Computed values

formula, system, functional, remark, C_Q(¹⁷O) [MHz], quadrupolar asymmetry parameter ηQ
amorphous InGaZnO4 of low density (5.53 g/cm³), "O atom (bonded to 1 In, 2 Ga and 1 Zn; 2.29 Å from the defect) at interstitial H (charge -1; as a hydroxyl; nearest metals Zn at 2.5 Å, Ga at 2.6 Å, In at 2.7 Å, Zn at 2.8 Å and Ga at 3.0 Å)", r2SCAN, "such values missed their lab check; a learned potential made the glass; the structure isn't a minimum in HSE06; metals trap two of the electrons, and in HSE06 such forms are almost never as stable as charge +1; includes a lasting rearrangement of the glass", -2.14, 0.77